amorphous InGaZnO4 with 6.9 OH per nm², C atom (in C12H33N4Zr; bonded to 2 H, N and C; one of 4 alike) of reacted Zr(NEtMe)4 (turned into C12H33N4Zr (with H from the slab, on Ga and O)), coverage 0.43 per nm² by r2SCAN ΔSCF on r2SCAN+rVV10 geometries (remark: its lab check passed, but had no case like this; one small patch, and a learned potential made the glass; the surface is metastable, as it has a lower form; other products may be lower) => C 1s core-level binding energy (CLBE, from the surface's pre-adsorption vacuum level, aligned to one measured peak) 290.27 eV
bare a-Al2O3, C atom (bonded to 3 H and O) of intact adsorbed MeOH, coverage 0.90 per nm² by r2SCAN ΔSCF on r2SCAN+rVV10 geometries (remark: one small patch, and a learned potential made the glass; at best metastable, as a reacted form is lower) => C 1s core-level binding energy (CLBE, from the surface's pre-adsorption vacuum level, aligned to one measured peak) 293.60 eV
hydroxyl-covered monoclinic HfO2(-111) with OH densities of 2.3 nm⁻² (terminal) and 2.3 nm⁻² (bridging), C atom (in C6H17HfN3; bonded to 3 H and N; one of 5 alike) of the adsorbed product of the step O-Hf(NMe2)3* + O → O-Hf(NMe2)2(NMeCH2)* + OH (earlier: Hf(NMe2)4 binds at O-H and loses NMe2 as HNMe2), coverage 0.76 per nm² by PBEsol ΔSCF on r2SCAN+rVV10 geometries (remark: its lab check passed, but had no case like this; the product may have lower forms) => C 1s core-level binding energy (CLBE, from the surface's pre-adsorption vacuum level, aligned to one measured peak) 290.60 eV
TiN(111), with a full layer of NH in the places of the next N, C atom (in C4H12NSi; bonded to 2 H, N and C; one of 2 alike) of the adsorbed product of the step N-H* + SiH2(NEt2)2 → N-SiH2(NEt2)* + HNEt2, coverage 1.08 per nm² by PBEsol ΔSCF on r2SCAN+rVV10 geometries (remark: its lab check passed, but had no case like this; an idealized termination; the product may have lower forms; the hole is probably overscreened in this small cell) => binding energy of the C 1s photoemission line (zero at the Fermi level, calibrated using one measured line) 287.02 eV
amorphous SiO2 with 4.1 OH per nm², C atom (in C4H10AlO; bonded to 3 H and C; one of 2 alike) of the adsorbed product of the step O-H* + AlMe2(OiPr) → O-AlMe(OiPr)* + CH4, coverage 0.69 per nm² by PBEsol ΔSCF on r2SCAN+rVV10 geometries (remark: its lab check passed, but had no case like this; one small patch, and a learned potential made the glass; the surface is metastable, as it has a lower form; the product may have lower forms) => C 1s core-level binding energy (CLBE, from the surface's pre-adsorption vacuum level, aligned to one measured peak) 290.11 eV
surface-fluorinated monoclinic ZrO2(001) bearing 7.5 bridging fluorine atoms per square nanometer, C atom (in C3H9Si; bonded to 3 H and Si; C-Si 1.86 Å; one of 2 alike) of reacted SiMe3Cl (split into C3H9Si (on O) and Cl (on Zr)), coverage 0.93 per nm² by PBEsol ΔSCF on r2SCAN+rVV10 geometries (remark: its lab check passed, but had no case like this; other products may be lower) => C 1s core-level binding energy (CLBE, from the surface's pre-adsorption vacuum level, aligned to one measured peak) 289.21 eV
adsorbate-free Ir(111), C atom (bonded to 2 H, N and C; C-N 1.47 Å, C-C 1.52 Å; one of 3 alike) of intact adsorbed Zr(NEtMe)4, coverage 0.63 per nm² by PBEsol ΔSCF on r2SCAN+rVV10 geometries (remark: its lab check passed, but had no case like this) => binding energy of the C 1s photoemission line (zero at the Fermi level, calibrated using one measured line) 284.66 eV